Simulation summary

We ran DD-RSH-CAM on Ar at an interstitial site in ordered Ga0.125Al0.875N (Cm) (atomically ordered alloy) (remark: the carriers may be the host's own; a lower state may be missing; a charge may not be stable; this method missed its lab check on levels) and found that its emission bandwidth at 300 K for electron capture by a center of charge +1 is 0.79 eV. We ran DD-RSH-CAM on Pd on In's site in InAl3As4 (P-43m) (an ordered alloy) and found that its emission bandwidth at 300 K for electron capture by a center of charge 0 is 0.25 eV. We ran HSE on a substitutional I impurity at the As site in ordered AlSb0.75As0.25 (P-43m) (atomically ordered alloy) (remark: a charge may not be stable) and found that its FWHM at 300 K of the luminescence from hole capture by a centre of charge +1 is 0.41 eV. We ran HSE on a substitutional Sb impurity at the Al site in ordered Ga0.25Al0.75P (P-43m) (atomically ordered alloy) and found that its FWHM at 300 K of the luminescence from hole capture by a centre of charge +1 is 0.31 eV.